Simulation summary

The Na(Ca) defect in orthorhombic CaMg3O4 (Cmmm, #65) (1 in 6) was studied in r²SCAN, where its a equals 6.174 Å, its lattice parameter b equals 8.731 Å, its unit cell dimension c equals 3.079 Å, its average distance from the impurity site to the 6 nearest atoms equals 2.277 Å and its lattice volume change on a per-atom basis equals -0.813 %.
Within GGA-PBEsol, the Ag(Sn) defect in Heusler MnCo2Sn (1 in 8) is found to have an a of 5.883 Å, an average distance from the impurity site to the 8 nearest atoms of 2.571 Å and a lattice volume change on a per-atom basis of -0.864 %.
The Cl(Se) defect (next to 3 Ta) in a sheet of TaMoSe4 (1 in 24) was studied in r²SCAN, where its a equals 3.383 Å, its lattice parameter b equals 11.71 Å, its z_max − z_min of the atomic positions equals 3.418 Å, its average distance from the impurity site to the 3 nearest atoms equals 2.596 Å and its change in the in-plane area per atom equals -0.724 %.
The Pd(Mg) defect in orthorhombic Mg2PN3 (Cmc21, #36) (1 in 12) was studied in HSE, where its a equals 9.781 Å, its lattice parameter b equals 5.693 Å, its unit cell dimension c equals 4.651 Å, its average distance from the impurity site to the 4 nearest atoms equals 2.138 Å and its lattice volume change on a per-atom basis equals 0.431 %.